Computed values

Crystal, Case, Functional, Remark, Result
Ru(10-10) (clean surface), "HfCl4 adsorbed, slab cell with a surface area of 0.92 nm²", rev-vdW-DF2//r2SCAN+rVV10, this method missed its lab check on desorption; its electronic state is in doubt; r2SCAN+rVV10's magnetism here may be an artefact, molecular adsorption energy (negative if bound) -3.94 eV
gas-phase dissociation GaMe2(CH2SiMe3) → GaMe2 + CH2SiMe3, -, ωB97M-V//ωB97X-D3(BJ), not checked against measurements, bond dissociation energy at 0 K 3.30 eV
"Si (001) (clean, 2x1, top 3 layers Ge)", "reaction Ge2H6(g) → GeH3* + GeH3* (dissociative adsorption; the two halves go to facing atoms of two dimer rows) at whichever two nearby dimer atoms give the lowest path (bare Ge and bare Ge), lateral cell area of 2.36 nm²", transition-state theory on r2SCAN+rVV10, this method missed its lab check on barriers, "log10 of the rate constant of crossing the barrier in s⁻¹ (from the adsorbed state, 800 °C) 8.9; log10 of the rate constant of crossing the barrier in s⁻¹ (from the adsorbed state, 1000 °C) 9.4"
gas-phase dissociative electron attachment e⁻ + InCl2(StBu) → InCl(StBu)⁻ + Cl, -, PBE0-D3(BJ)//ωB97X-D3(BJ), not checked against measurements, thermochemical threshold energy at 0 K 1.02 eV
"Si–Ti pair (neutral atoms, isolated)", "lowest-lying state found, measured from the free-atom dissociation limit", scalar-relativistic PBE0, not checked against measurements, interaction energy (0.45 Å apart) 921.9 eV; interaction energy (0.5 Å apart) 684.6 eV; interaction energy (0.6 Å apart) 408.6 eV; interaction energy (0.7 Å apart) 265.0 eV; interaction energy (0.8 Å apart) 175.6 eV; interaction energy (0.9 Å apart) 112.5 eV
a shorted capacitor of polar (Pca21) Hf0.5Zr0.5O2 (001) between Ti-ended TiN(111) electrodes, "8 cation planes thick, ordered alloy, rock-salt TiN strained to fit the film, abrupt single-domain model, polarization counted from cubic fluorite", TASK on r2SCAN+rVV10 geometries, the same calculation in r2SCAN+rVV10 missed its lab check; includes any change in the interface's bonding, change in the electron barrier on polarization switching (pointing away from the electrode minus toward it) 0.44 eV
Cu solute atom at the Σ3 (112) symmetric tilt grain boundary about [1-10] in fcc Al, 0.78 nm² per solute atom, RPBE, the same calculation in r2SCAN missed its lab check, segregation energy from a substitutional site in bulk Al (negative if bound) (most stable site) -0.20 eV
gas-phase dissociation GaMe(iBu)⁻ → Ga(iBu) + CH3⁻, -, ωB97M-V//ωB97X-D3(BJ), not checked against measurements, dissociation energy at 0 K 2.47 eV